Calculated properties

PBEsol on HSE06 geometries predicts that the (Ga_Mg–N_O) defect complex in rock-salt MgO (charge -1, spin 1/2, about C4v symmetry, nucleus: Mg with 6 O at 2.02 to 2.11 Å, 4.24 Å from the atom with the most spin, mean of 4 alike) (remark: this charge is never the stable one; the isotropic part lacks core polarization) has an isotropic HFCC of magnesium-25 of -8.49 MHz and an anisotropic ²⁵Mg hyperfine coupling constant b (A∥ = a + 2b) of -0.21 MHz.

r²SCAN gives RuSi (Pm-3m, cubic) (in uniaxial strain normal to (111), lateral lattice held) (remark: past the first instability in r2SCAN) an interatomic distance of the most elongated Ru-Si neighbor pair at 27% strain in tension of 3.204 Å, an interatomic distance of the most elongated Ru-Si neighbor pair at 30% strain in tension of 3.280 Å, an interatomic distance of the most elongated Ru-Si neighbor pair at 33% strain in tension of 3.355 Å, an interatomic distance of the most elongated Ru-Si neighbor pair at 36% strain in tension of 3.431 Å, an interatomic distance of the most elongated Ru-Si neighbor pair at 39% strain in tension of 3.507 Å and an interatomic distance of the most elongated Ru-Si neighbor pair at 42% strain in tension of 3.582 Å.

optB88-vdW//rev-vdW-DF2 gives the reaction Ir(Me-amd)(CO)2* + O* → Ir(CH3NC(CH3)NCH2)(CO)2* + OH* on Ir(111) precovered with 7.4 O per nm² (1.61 nm² cell, Me-amd: N,N'-dimethylacetamidinate) (remark: the same calculation in rev-vdW-DF2 missed its lab check on clean surfaces' barriers; the clean surface's cell may differ in width) an E_TS(covered) − E_TS(clean), both relative to the gas phase of 1.50 eV.

r²SCAN on HSE06 geometries predicts that the (Ga_Si–Ga_Si) defect complex in α-quartz O₂Si (P3₂21, trigonal) (charge -1, spin 1/2, about C1 symmetry, nucleus: O with 1 Si at 1.58 Å and 1 Ga at 1.78 Å, 2.91 Å from the atom with the most spin) has an e²qQ/h for ¹⁷O of -4.78 MHz and a Voronoi spin population of the atom of 0.037 electrons.